- Y3IrGa3 (C2/m): r²SCAN formation energy per atom -0.83 eV per atom
- RuV3S6 (P-1): r²SCAN formation energy per atom -1.04 eV per atom
- Zr2Co3Ge4 (Cmce): r²SCAN formation energy per atom -0.47 eV per atom
- Zr6AuIn (Pm-3): r²SCAN formation energy per atom -0.34 eV per atom
- SrMg3Br8 (R-3m): r2SCAN+rVV10 formation energy per atom -1.83 eV per atom
- MgPd3Ag2 (Cmmm): r²SCAN formation energy per atom -0.32 eV per atom
- barite-type RaSO4: r²SCAN formation energy per atom -2.42 eV per atom; vs experiment: formation enthalpy = -1471.1 kJ/mol (298 K)
- C5H3ClN6Pd (C2/c): r2SCAN+rVV10 formation energy per atom 0.06 eV per atom
- PoSeS (P2_1/m): r2SCAN+rVV10 formation energy per atom -0.10 eV per atom
- Al2CrO5 (Cmcm): r2SCAN+U formation energy per atom -2.84 eV per atom
- VBr4F6 (P21/c): r2SCAN+rVV10 formation energy per atom -1.75 eV per atom
- HfTiAs2 (P-6m2): r²SCAN formation energy per atom -1.10 eV per atom
- RbBaSbSe4 (P2_1/m): r2SCAN+rVV10 formation energy per atom -1.17 eV per atom
- KNbI3Cl3 (R3m): r2SCAN+rVV10 formation energy per atom -1.23 eV per atom
- TiPd6Au2 (Fmmm): r²SCAN formation energy per atom -0.36 eV per atom
- Sc3Mg (P4/mmm): r²SCAN formation energy per atom 0.00 eV per atom
- hexagonal MnNiGe (P6_3/mmc): r²SCAN formation energy per atom -0.29 eV per atom
- LaMg2Zn (F-43m): r²SCAN formation energy per atom -0.21 eV per atom
- RbCuAl(PO4)2 (P2_1/c): r²SCAN formation energy per atom -2.42 eV per atom
- NaBaNpCl6 (P-31c): r2SCAN+rVV10 formation energy per atom -2.52 eV per atom
- FeSn2 (Fddd): r²SCAN formation energy per atom 0.16 eV per atom
- HfNi5 (P6/mmm): r²SCAN formation energy per atom -0.27 eV per atom
- Mn7Fe (Fm-3m): r²SCAN formation energy per atom 0.06 eV per atom
- C24H20BNa (I-42m): r2SCAN+rVV10 formation energy per atom -0.02 eV per atom
- CaPdAl3 (P2_1/m): r²SCAN formation energy per atom -0.57 eV per atom
- V2RuC (R-3m): r²SCAN formation energy per atom -0.45 eV per atom
- CrAsF (Pc): r2SCAN+rVV10 formation energy per atom -1.21 eV per atom
- Mg3IrIn3Ge2 (P-62m): r²SCAN formation energy per atom -0.22 eV per atom
- PbNiPuO6 (P-31c): r2SCAN+U formation energy per atom -1.77 eV per atom
- LiSmW2O8 (P-1): r²SCAN formation energy per atom -2.74 eV per atom
- Ba2PtCmO6 (Fm-3m): r²SCAN formation energy per atom -2.41 eV per atom
- Y3Rh4Ge4 (Immm): r²SCAN formation energy per atom -0.97 eV per atom